Calculated properties

Gd3Ti4SbO14 (space group P21)
functional: r2SCAN+U
remark: the magnetic order is undecided
magnetic moment per atom: 0.00 Bohr magnetons per atom